an O vacancy near the interface of amorphous HfO2 on amorphous In3GaZn2O8, 5.1 Å into the amorphous HfO2 from interface 1, total charge +1, reaction: H in the O vacancy → the vacancy + H on a nearby anion by r2SCAN + harmonic transition-state theory (remark: one path at one site in one model; may include a change elsewhere in the stack; a lower spin state wasn't relaxed; only H's modes are counted; no tunnelling; not checked against measurements) -> forward H/D kinetic isotope effect at 125 °C 1.7, forward H/D kinetic isotope effect at 400 °C 1.5
free pair of neutral chromium and zinc atoms, lowest-lying state found, central collision (b = 0), energy in the centre-of-mass frame by scalar-relativistic CCSD(T) (remark: not checked against measurements) -> distance of closest approach at 3000 eV 0.3699 Å
CuAl (C2/m), interstitial Al, cell with β = 125° by RPBE (remark: not checked against measurements; its lowest form is Al on Cu's site plus Cu interstitial) -> effective defect formation energy in the stoichiometric compound at 300 °C 0.82 eV, complex binding energy for Al on Cu's site and Cu interstitial (positive if bound) 0.09 eV
monoclinic HfO2 (P21/c), La on Hf's site next to interstitial H, net spin 1 μB at charge +1 and 0 μB at charge 0, in a metastable form at charge 0 by DD-r2SCAN (remark: the host also self-traps holes; from an extrapolated curve; such barriers missed their lab check, and real ones can be far lower) -> classical barrier to hole trapping by the defect in charge state 0, from configuration-coordinate curves 0.01 eV, Marcus barrier height for hole trapping at the defect with charge 0 0.03 eV
PtAl2 (platinum dialuminide) (Fm-3m), fluorite structure, uniaxial tension along [110], all other stress components relaxed by DFT-PBEsol (remark: not checked against measurements; in r2SCAN an instability sets in before the peak; the crystal gives way abruptly) -> ε_eng at peak tensile stress 18.8 %
CHNH_ad → HCN_ad + H_ad on RhSi(011) (MnP-type, Si-terminated, axes b < a < c) by rev-vdW-DF2 (remark: this method missed its lab check) -> transition-state energy relative to the adsorbed reactant 1.43 eV
OH-covered wurtzite CoO(0001) (5.7 bridging OH/nm²) as a model for the native oxide on Co, reaction MoF6 → MoF5* + F*, in-plane cell area 1.40 nm² by r2SCAN+rVV10 (remark: other bonds change too; the saddle may be that of another motion) -> partial charge of the reacting Co atom at the transition state from Bader analysis 1.32 e, partial charge of the reacting O atom at the transition state from Bader analysis -0.95 e, partial charge of the reacting Mo atom at the transition state from Bader analysis 3.04 e, partial charge of the reacting F atom at the transition state from Bader analysis -0.76 e
gas-phase reaction Sn(dmamp)2 + HF → SnF(dmamp) + Hdmamp, dmamp: 1-dimethylamino-2-methyl-2-propoxo by transition-state theory on r2SCAN-D4//PBE0-D3(BJ) (remark: not checked against measurements; the saddle lies below the separated products; the reactants first form a complex; the barrier from the reactants' complex may be much higher) -> log10 k_eff (s⁻¹) per molecule at 100 Pa co-reactant pressure and 200 °C 6.6, log10 k_eff (s⁻¹) per molecule at 100 Pa co-reactant pressure and 300 °C 5.8, log10 k_eff (s⁻¹) per molecule at 100 Pa co-reactant pressure and 400 °C 5.3
oxygen vacancy defect in an amorphous Al2O3 capacitor with top and bottom Pt(111) electrodes, site in the amorphous Al2O3 film with 3 Al bonds, 3.2 Å from the electrode's outermost plane at interface 1, 9.9×10¹³ cm⁻² by DFT-PBEsol (remark: one site in one model; the defect moves or rebonds away from this site; includes a wider rearrangement of the stack; not checked against measurements) -> formation energy at the Fermi energy of the electrode, using the O2 molecule as the chemical potential reference 2.66 eV, oxygen scavenging energy of this site, with the O ending as an interstitial in the electrode interior (negative = favorable) 3.73 eV, ΔE(O: this site → nearer interface), negative if favorable 1.69 eV
amorphous gallium zinc oxide with an atomic Ga:Zn ratio of 5:1, Ga atom (with a share of the trapped electrons; neighbours O at 1.86, 1.88 and 1.98 Å; nearest metal Ga at 2.38 Å; 1.7 Å from the defect) at an O vacancy holding one H (charge -1; as H on metal; the missing O was bonded to 2 Ga and 2 Zn; nearest metals Ga at 1.4 Å, Ga at 1.7 Å, Ga at 2.1 Å, Ga at 3.0 Å and Ga at 3.6 Å) by HSE06 on r2SCAN geometries (remark: such values missed their lab check; a learned potential made the glass; metals trap two of the electrons, and in HSE06 such forms are almost never as stable as charge +1) -> NQCC C_Q for Ga-71 -29.7 MHz, electric field gradient asymmetry parameter 0.72
unsupported (011) nanosheet comprising 8 cationic layers of orthorhombic Pca21-Hf0.5Zr0.5O2, 3 OH⁻ attached to the positive polar surface and 3 H⁺ to the negative one per 75 Å², 1×2 in-plane supercell, polar c axis, Hf planes alternating with Zr planes by r2SCAN+rVV10 (remark: not checked against measurements; it may have no barrier to the lower form; only metastable) -> mean cation–O bond length for 2-coordinate O on the negatively polarized surface 2.00 Å, ⟨q_Bader⟩ of O bound to 2 cations at the P− face -1.30 e, mean cation–O bond length for 3-coordinate O on the negatively polarized surface 2.10 Å, ⟨q_Bader⟩ of O bound to 3 cations at the P− face -1.31 e, average length of the bond from OH to its 1 coordinating metal ion at the negative polar termination 1.97 Å, mean Bader charge on OH bonded to 1 cation at the negative polar face -0.65 e
the third transition state in the aqueous cleavage of the Si-N bond of Si(NH2)2-NH in the ring Si(NH2)2NH(SiH2NH) (a cluster model of silicon nitride) by water (helped by H3PO4), 3 further explicit waters, etchant at 1 mol/L, associative path; at this point: 2 H transfers by B3LYP-D4/C-PCM -> Si-N bond distance (bond to the leaving group) 2.041 Å, imaginary frequency magnitude 850 cm⁻¹
HCHO adsorbed on Rh(111) by rev-vdW-DF2 (remark: this method missed its lab check) -> binding energy to the surface (negative if bound) -1.13 eV, E_form (ref. CH4(g), H2O(g), H2(g)) 1.20 eV
wurtzite AlN with Mg on 16.7% of the cation sites and Hf on 16.7% of the cation sites, stress-free, one quasi-random Al32Mg8Hf8N48 cell by DFT-PBEsol (remark: the same calculation in r2SCAN+rVV10 missed its lab check) -> thickness-extensional coupling factor squared, k_t² 20.2 %
Cu2O (cuprous oxide) (Pn-3m), tungsten interstitial defect by DFT (r2SCAN) (remark: this charge state isn't settled) -> closest tungsten–oxygen distance, charge state +1 1.87 Å, closest tungsten–oxygen distance, charge state 0 1.85 Å
step in which adsorbed IrF6 and adsorbed H react to give adsorbed IrF5 and adsorbed HF on Ir(111) by harmonic transition-state theory on RPBE//rev-vdW-DF2 (remark: the saddle is only one stage's, and another may be higher; DFT didn't follow the whole path) -> log10 of the site-normalized forward rate constant in s⁻¹ at unit coverages, 200 °C 0.3, log10 of the site-normalized forward rate constant in s⁻¹ at unit coverages, 300 °C 2.5, log10 of the site-normalized forward rate constant in s⁻¹ at unit coverages, 400 °C 4.0, log10 of the reverse rate constant in s⁻¹ at 300 °C, per site at unit coverages -3.1